First-principles data

1. hydroxylated (-111) surface of monoclinic HfO2 with 2.3 terminal and 2.3 bridging OH groups per nm², surface Hf atom (bonded to 7 O; 1.8 Å below the adsorbate-free surface's top heavy atom) beside intact adsorbed TaCl5, coverage 0.76 per nm²: r2SCAN ΔSCF on r2SCAN+rVV10 geometries (remark: its lab check passed, but had no case like this; its calibration, in a metal, may not carry over; a bond of the surface opens; less sure for a transition metal in a compound) Hf 4f7/2 BE (vs. E_vac of the adsorbate-free surface, one-point calibration to experiment) 21.51 eV